Simulation summary

At the harmonic transition-state theory on rev-vdW-DF2 level, CH3CHCH(a) → CH2CHCH(a) + H(a) on the Al-terminated (001) face of θ-CuAl2 (remark: this method missed its lab check on barriers) shows a log10(kf/s⁻¹) at 200 °C of 1.4, a log10(kf/s⁻¹) at 300 °C of 3.5, a log10(kf/s⁻¹) at 400 °C of 4.9 and a log₁₀(k_−1/s⁻¹), reverse step, per site with θ = 1 for each reacting adsorbate, T = 300 °C of 7.2. At the harmonic transition-state theory on rev-vdW-DF2 level, CH3N(C)CH2CH(CH3)O(ads) → CH3N(C)CH2CH(CH2)O(ads) + H(ads) on the Ni(111) surface (remark: this method missed its lab check on barriers) shows a log10(kf/s⁻¹) at 200 °C of 1.3, a log10(kf/s⁻¹) at 300 °C of 3.3, a log10(kf/s⁻¹) at 400 °C of 4.7 and a log₁₀(k_−1/s⁻¹), reverse step, per site with θ = 1 for each reacting adsorbate, T = 300 °C of 7.5. According to harmonic transition-state theory on RPBE//rev-vdW-DF2, the reaction TiH(N(CH3)2)2Cl* → Ti(N(CH3)2)2Cl* + H* on Al-terminated γ-TiAl(110) has a log10(kf/s⁻¹) at 200 °C of 10.3, a log10(kf/s⁻¹) at 300 °C of 10.8, a log10(kf/s⁻¹) at 400 °C of 11.2 and a log₁₀(k_−1/s⁻¹), reverse step, per site with θ = 1 for each reacting adsorbate, T = 300 °C of 9.3. At the harmonic transition-state theory on r2SCAN+rVV10//rev-vdW-DF2 level, the step in which adsorbed CH2C(C)CHO and adsorbed O react to give adsorbed CH2C(C)CO and adsorbed OH on Ru(10-15) (remark: the same calculation in rev-vdW-DF2 missed its lab check on barriers) shows a log₁₀(k1/s⁻¹), forward step, per site with θ = 1 for each adsorbed reactant, T = 200 °C of -4.2, a log₁₀(k1/s⁻¹), forward step, per site with θ = 1 for each adsorbed reactant, T = 300 °C of -1.2, a log₁₀(k1/s⁻¹), forward step, per site with θ = 1 for each adsorbed reactant, T = 400 °C of 0.9 and a log₁₀(k_−1/s⁻¹), reverse step, per site with θ = 1 for each reacting adsorbate, T = 300 °C of -0.1. At the harmonic transition-state theory on optB88-vdW//rev-vdW-DF2 level, splitting of CHC(O)O* into co-products CO2* and CH* on the (111) face of rhodium (remark: the same calculation in rev-vdW-DF2 missed its lab check on barriers) shows a log10(kf/s⁻¹) at 200 °C of 9.0, a log10(kf/s⁻¹) at 300 °C of 9.7, a log10(kf/s⁻¹) at 400 °C of 10.2 and a log₁₀(k_−1/s⁻¹), reverse step, per site with θ = 1 for each reacting adsorbate, T = 300 °C of 1.3. At the harmonic transition-state theory on optB88-vdW//rev-vdW-DF2 level, the reaction CH2CH(CH2)O* + O* → CH2CH(CH)O* + OH* on Mo(111) (remark: the same calculation in rev-vdW-DF2 missed its lab check on barriers) shows a log₁₀(k1/s⁻¹), forward step, per site with θ = 1 for each adsorbed reactant, T = 200 °C of 0.1, a log₁₀(k1/s⁻¹), forward step, per site with θ = 1 for each adsorbed reactant, T = 300 °C of 2.3, a log₁₀(k1/s⁻¹), forward step, per site with θ = 1 for each adsorbed reactant, T = 400 °C of 3.9 and a log₁₀(k_−1/s⁻¹), reverse step, per site with θ = 1 for each reacting adsorbate, T = 300 °C of 6.0. At the harmonic transition-state theory on optB88-vdW//rev-vdW-DF2 level, the reaction Mo(NH2)F2* → Mo(NH)F2* + H* on Mo/N-terminated β-Mo2N(001) (remark: the same calculation in rev-vdW-DF2 missed its lab check on barriers) shows a log10(kf/s⁻¹) at 200 °C of 2.5, a log10(kf/s⁻¹) at 300 °C of 4.4, a log10(kf/s⁻¹) at 400 °C of 5.7 and a log₁₀(k_−1/s⁻¹), reverse step, per site with θ = 1 for each reacting adsorbate, T = 300 °C of 2.0. According to harmonic transition-state theory on r2SCAN+rVV10//rev-vdW-DF2, the reaction Si2* → 2 Si* on Si-terminated CoSi2(111) (remark: the same calculation in rev-vdW-DF2 missed its lab check on barriers) has a log10(kf/s⁻¹) at 200 °C of 9.7, a log10(kf/s⁻¹) at 300 °C of 10.2, a log10(kf/s⁻¹) at 400 °C of 10.6 and a log₁₀(k_−1/s⁻¹), reverse step, per site with θ = 1 for each reacting adsorbate, T = 300 °C of 6.3. At the harmonic transition-state theory on rev-vdW-DF2 level, the reaction Ti(N(CH3)2)3* → Ti(N(CH3)2)2* + N(CH3)2* on Si-terminated C54-TiSi2(111) (remark: this method missed its lab check on barriers; no saddle, as the path falls straight to the products) shows a log10(kf/s⁻¹) at 200 °C of 9.5, a log10(kf/s⁻¹) at 300 °C of 10.0, a log10(kf/s⁻¹) at 400 °C of 10.4 and a log₁₀(k_−1/s⁻¹), reverse step, per site with θ = 1 for each reacting adsorbate, T = 300 °C of 7.1. At the harmonic transition-state theory on RPBE//rev-vdW-DF2 level, CH3CH2CH2CH3(ads) → CH3CH2CH2CH2(ads) + H(ads) on the Pt(111) surface (remark: the reactant is unbound in this method, so this means little) shows a log10(kf/s⁻¹) at 200 °C of 4.0, a log10(kf/s⁻¹) at 300 °C of 5.4 and a log10(kf/s⁻¹) at 400 °C of 6.4. According to harmonic transition-state theory on rev-vdW-DF2, cyclo[CH(O)CHCHCHCH]* → CHCHCHCHCHO* on Cu(111) (remark: this method missed its lab check on barriers) has a log10(kf/s⁻¹) at 200 °C of 5.4, a log10(kf/s⁻¹) at 300 °C of 6.8, a log10(kf/s⁻¹) at 400 °C of 7.8 and a base-10 logarithm of the reverse reaction rate constant in s⁻¹ at 300 °C of 7.3. At the harmonic transition-state theory on rev-vdW-DF2 level, CHOH(ads) → CH(ads) + OH(ads) on PtSi(011) with Si termination, axes b < a < c (remark: this method missed its lab check on barriers) shows a log10(kf/s⁻¹) at 200 °C of 4.7, a log10(kf/s⁻¹) at 300 °C of 6.0 and a log10(kf/s⁻¹) at 400 °C of 6.9. According to harmonic transition-state theory on RPBE//rev-vdW-DF2, the decomposition of adsorbed OH to H and O adatoms over Ru/Si-terminated RuSi(110) (CsCl prototype) has a log10(kf/s⁻¹) at 200 °C of -2.3, a log10(kf/s⁻¹) at 300 °C of 0.2, a log10(kf/s⁻¹) at 400 °C of 2.0 and a log₁₀(k_−1/s⁻¹), reverse step, per site with θ = 1 for each reacting adsorbate, T = 300 °C of 2.7. According to harmonic transition-state theory on rev-vdW-DF2, the ligand dissociation step Al(C2H5)2(acac)(ad) → Al(C2H5)2(ad) + acac(ad) on the Al/Rh-terminated (110) face of RhAl (acac: acetylacetonate) (remark: this method missed its lab check on barriers; only an estimate, as no saddle converged) has a log10(kf/s⁻¹) at 200 °C of 2.4, a log10(kf/s⁻¹) at 300 °C of 4.6, a log10(kf/s⁻¹) at 400 °C of 6.1, a log₁₀(k_−1/s⁻¹), reverse step, per site with θ = 1 for each reacting adsorbate, T = 300 °C of 9.4 and a log10 of the reaction probability per incident gas molecule at 300 °C of -2.0. At the harmonic transition-state theory on optB88-vdW//rev-vdW-DF2 level, SiI2N(C(CH3)(NCH3))(CH3)* → Me-amd* + SiI2* on the Ni/Si-terminated NiSi(111) surface (Me-amd: N,N'-dimethylacetamidinate) (remark: the same calculation in rev-vdW-DF2 missed its lab check on barriers; only an estimate, as no saddle converged) shows a log10(kf/s⁻¹) at 200 °C of 7.9, a log10(kf/s⁻¹) at 300 °C of 8.7 and a log10(kf/s⁻¹) at 400 °C of 9.3. According to harmonic transition-state theory on rev-vdW-DF2, CCO(ads) → C2(ads) + O(ads) on the Ir(211) surface (remark: this method missed its lab check on barriers) has a log10(kf/s⁻¹) at 200 °C of -4.8, a log10(kf/s⁻¹) at 300 °C of -1.8, a log10(kf/s⁻¹) at 400 °C of 0.4 and a log₁₀(k_−1/s⁻¹), reverse step, per site with θ = 1 for each reacting adsorbate, T = 300 °C of -4.8. According to harmonic transition-state theory on r2SCAN+rVV10//rev-vdW-DF2, the reaction Ti(N(CH3)2)CpN* → TiCpN* + N(CH3)2* on N/Ti-terminated TiN(100) (remark: the same calculation in rev-vdW-DF2 missed its lab check on barriers) has a log10(kf/s⁻¹) at 200 °C of -5.6, a log10(kf/s⁻¹) at 300 °C of -2.3, a log10(kf/s⁻¹) at 400 °C of 0.1 and a log₁₀(k_−1/s⁻¹), reverse step, per site with θ = 1 for each reacting adsorbate, T = 300 °C of 6.8. According to harmonic transition-state theory on r2SCAN+rVV10//rev-vdW-DF2, dissociation of adsorbed C2H6 into adsorbed C2H5 and an adsorbed H atom on Ni-terminated δ-Ni2Si(100) (axes b < a < c) (remark: the same calculation in rev-vdW-DF2 missed its lab check on barriers) has a log10(kf/s⁻¹) at 200 °C of 5.3, a log10(kf/s⁻¹) at 300 °C of 6.5, a log10(kf/s⁻¹) at 400 °C of 7.4, a log₁₀(k_−1/s⁻¹), reverse step, per site with θ = 1 for each reacting adsorbate, T = 300 °C of 8.7 and a log10 of the reaction probability per incident gas molecule at 300 °C of -4.1. According to harmonic transition-state theory on r2SCAN+rVV10//rev-vdW-DF2, *CH3C(CH2)(CH3)N → *CH3C(CH2)CH3 + *N on Mo3Si(110) (Si-terminated) (remark: the same calculation in rev-vdW-DF2 missed its lab check on barriers) has a log10(kf/s⁻¹) at 200 °C of 2.0, a log10(kf/s⁻¹) at 300 °C of 4.2, a log10(kf/s⁻¹) at 400 °C of 5.7 and a log₁₀(k_−1/s⁻¹), reverse step, per site with θ = 1 for each reacting adsorbate, T = 300 °C of 11.3. According to harmonic transition-state theory on rev-vdW-DF2, the reaction CH3CCH3* + O* → CH3CCH2* + OH* on W(110) (remark: this method missed its lab check on barriers) has a log₁₀(k1/s⁻¹), forward step, per site with θ = 1 for each adsorbed reactant, T = 200 °C of 1.3, a log₁₀(k1/s⁻¹), forward step, per site with θ = 1 for each adsorbed reactant, T = 300 °C of 3.4, a log₁₀(k1/s⁻¹), forward step, per site with θ = 1 for each adsorbed reactant, T = 400 °C of 4.8 and a log₁₀(k_−1/s⁻¹), reverse step, per site with θ = 1 for each reacting adsorbate, T = 300 °C of 4.4. At the harmonic transition-state theory on rev-vdW-DF2 level, the reaction WBr* + H* → W* + HBr* on Si-terminated tetragonal WSi2(112) (remark: this method missed its lab check on barriers; no saddle was found on the path) shows a log₁₀(k1/s⁻¹), forward step, per site with θ = 1 for each adsorbed reactant, T = 200 °C of -16.3, a log₁₀(k1/s⁻¹), forward step, per site with θ = 1 for each adsorbed reactant, T = 300 °C of -10.9 and a log₁₀(k1/s⁻¹), forward step, per site with θ = 1 for each adsorbed reactant, T = 400 °C of -7.1. According to harmonic transition-state theory on r2SCAN+rVV10//rev-vdW-DF2, hydrogen transfer from adsorbed SiHI2 to the Si-terminated (10-11) surface of hexagonal MoSi2 to form adsorbed SiI2 (remark: the same calculation in rev-vdW-DF2 missed its lab check on barriers; the surface itself rearranges; an adsorbate has partly split; the saddle has no imaginary mode on a rigid slab; the barrier may be too low, as DFT didn't follow the whole path) has a log10(kf/s⁻¹) at 200 °C of 10.3, a log10(kf/s⁻¹) at 300 °C of 10.7 and a log10(kf/s⁻¹) at 400 °C of 11.0. At the harmonic transition-state theory on RPBE//rev-vdW-DF2 level, the I dissociation step SiI3OC(CH3)(CHC(CH3)(O))(ad) → SiI2OC(CH3)(CHC(CH3)(O))(ad) + I(ad) on the Si-terminated RhSi(011) slab (MnP-type bulk cell with b < a < c) (remark: a lower, chelated state may have been missed) shows a log10(kf/s⁻¹) at 200 °C of 9.9, a log10(kf/s⁻¹) at 300 °C of 10.5 and a log10(kf/s⁻¹) at 400 °C of 10.9. At the harmonic transition-state theory on RPBE//rev-vdW-DF2 level, the reaction C2H2* → CHC* + H* on Al-terminated Al3Ta(110) shows a log10(kf/s⁻¹) at 200 °C of 1.1, a log10(kf/s⁻¹) at 300 °C of 3.3, a log10(kf/s⁻¹) at 400 °C of 4.8, a log₁₀(k_−1/s⁻¹), reverse step, per site with θ = 1 for each reacting adsorbate, T = 300 °C of 7.3 and a log10 of the reaction probability per incident gas molecule at 300 °C of -3.9.